DFT results

Ni2AgCu2 [No. 107] | SCAN+rVV10 | DOS within ~0.2 eV of EF: 0.669 states/eV per atom | electron spin polarization in an energy window around EF: -57.22 % | highest spin magnetic moment among all atomic sites: 0.733 μ_B
BaSrMg2In6 [No. 21], biaxial ε∥ = -1.5%, (001) plane | HSE | DOS within ~0.2 eV of EF: 0.259 states/eV per atom | energy relative to the unstrained structure: 3.610 meV/atom | average in-plane stress (tensile positive): -1.398 GPa
GaB4P5 [No. 160] | MS-B86bl | DOS within ~0.2 eV of EF: 0.069 states/eV per atom
SrCaRu2O6 [No. 123], constrained to the SrCaSn2O6 lattice | GGA-PBEsol | DOS within ~0.2 eV of EF: 0.466 states/eV per atom | electron spin polarization in an energy window around EF: 0.30 % | highest spin magnetic moment among all atomic sites: 1.426 μ_B
CrTi2HfN4 [No. 160], under 2 GPa | OFR2 | DOS within ~0.2 eV of EF: 0.315 states/eV per atom | electron spin polarization in an energy window around EF: -22.48 % | highest spin magnetic moment among all atomic sites: 2.269 μ_B
Ba5Cd [No. 12] | GGA-PBEsol | DOS within ~0.2 eV of EF: 1.290 states/eV per atom | isotropic shear modulus μ (Hill approximation): 8.07 GPa | aggregate Young's modulus Y (VRH): 19.36 GPa | ν (Hill average): 0.199 | longitudinal sound velocity vl (polycrystalline): 2.209 km/s | vt (polycrystal): 1.354 km/s
La4Ge2SSe [No. 65], under 0.5 GPa | r²SCAN | DOS within ~0.2 eV of EF: 0.242 states/eV per atom
Pt4HgCu5 [No. 123] | r²SCAN | DOS within ~0.2 eV of EF: 0.590 states/eV per atom